| crystal | system | functional | remark | result |
|---|---|---|---|---|
| cleavage of the Hf–N(CH3)2 bond in adsorbed Hf(N(CH3)2)(NH2), yielding Hf(NH2)* + N(CH3)2*, on Hf/N-terminated HfN(100) | - | RPBE//rev-vdW-DF2 | this method puts whole depositions too far uphill | reaction energy at infinite separation of the adsorbed species 1.00 eV |
| LaF3 (0001) | ligand transfer F* + BCl3 → Cl* + BFCl2, which hands Cl to a top La atom (originally bonded to 9 F; already with 1 Cl in place of as many F), cell area 1.33 nm² | rev-vdW-DF2//r2SCAN+rVV10 | not checked against measurements; other bonds change too | reaction energy from the separated reactants to the separated products -0.63 eV; reaction energy with products still adsorbed, relative to the separated reactants -0.93 eV; energy change on desorption of the gaseous product 0.30 eV |